First-principles data

r²SCAN run on IrKCs2H6 (space group Fm-3m) finished: electron effective mass m* = 0.82 m0
r²SCAN run on Al4AgCuSr2Si2 (space group C2) finished: heat of formation = -0.34 eV atom⁻¹